Formula & Symmetry & lab value & Method & Remark & E_form [eV per atom] \\
\hline
CsLaIn2Cl6 & R3 & - & PBEsol & - & -1.68 \\
chromium disulfide (CrS2) & Fd-3m, No. 227 & - & rev-vdW-DF2 & - & -0.66 \\
Cs2La2TeSe3 & P3m1 & - & PBEsol+D3(BJ) & - & -1.80 \\
RhGe4 & P3121 & - & PET-OMat-S (machine-learned potential) & - & -0.18 \\
GeO2 & I41/amd & GeO2 (quartz type, P3121): formation enthalpy -131.7 kcal/mol, or -1.904 eV/atom & r2SCAN+rVV10 & doubtful: it includes the strain energy of another functional's geometry & -1.83 \\
SrCo4P3 & P4/mmm, No. 123 & - & MS-PBEl & - & -0.65 \\
MnAg5 & Cmmm, No. 65 & - & r2SCAN & - & 0.03 \\
Sn2Se3 & R-3m & - & LDA & - & -0.39 \\
Co5Ge & P-3m1, No. 164 & - & HSE06 & - & -0.22 \\
Cu3Tl2SeS & R3m, No. 160 & - & LDA & doubtful: it includes the strain energy of another functional's geometry & -0.17 \\
MnNi8Cu2 & C2/m & - & r2SCAN & - & -0.03 \\
Mg3S2Se & R3m, No. 160 & - & PET-OMat-S (machine-learned potential) & - & -1.36 \\
cobalt distannide (CoSn2) & Fddd, No. 70 & - & vdW-DF2 & doubtful: it includes the strain energy of another functional's geometry & 0.37 \\
C6H8Br4Hg2N2 & P-1, No. 2 & - & HSE06+D3(BJ) & - & -0.27 \\
Ag2CuAu9 & C2/m, No. 12 & - & HSE06 & doubtful: it includes the strain energy of another functional's geometry & -0.03 \\
Au3InSn3 & R-3, No. 148 & - & PBEsol & - & -0.11 \\
Pb5Zn2Se2Te5 & R3m, No. 160 & - & r2SCAN & - & -0.45 \\
TlUF6 & R-3, No. 148 & - & HSE06 & - & -3.41 \\
Hf4ZrSSe9 & P3m1, No. 156 & - & rev-vdW-DF2 & doubtful: it includes the strain energy of another functional's geometry & -1.39 \\
Ni2Mo & P63/mmc & - & LDA & doubtful: it includes the strain energy of another functional's geometry & -0.03 \\
Cd3Bi2S2Cl8 & C2/m & - & r2SCAN+D4 & - & -1.09 \\
CaAs & F-43m & - & r2SCAN & - & -0.38 \\
Zn2OSe & P4/nmm & - & r2SCAN & - & -1.00 \\
La4SnTeSe2 & I4/mmm, No. 139 & - & SevenNet-0 (machine-learned potential) & - & -1.57 \\
HfSn2S4Se2 & P-3m1, No. 164 & - & HSE06+D3(BJ) & doubtful: it includes the strain energy of another functional's geometry & -0.95 \\
La2FeGaC & P4/mmm, No. 123 & - & r2SCAN & - & -0.29 \\
Pd5Ag2Sb & I4/mmm & - & r2SCAN & - & -0.25 \\
Sr4GeSeCl2 & P2/m, No. 10 & - & r2SCAN & - & -1.85 \\
Zr4ZnCdN & P-1, No. 2 & - & SOGGA & doubtful: it includes the strain energy of another functional's geometry & -0.70 \\
Co4AgRu5 & P4/mmm, No. 123 & - & PET-OMat-S (machine-learned potential) & - & 0.27 \\
K2MgZrSe3S & P1, No. 1 & - & r2SCAN & - & -1.59 \\
CsYS2 & R-3m, No. 166 & - & PBEsol & - & -1.90 \\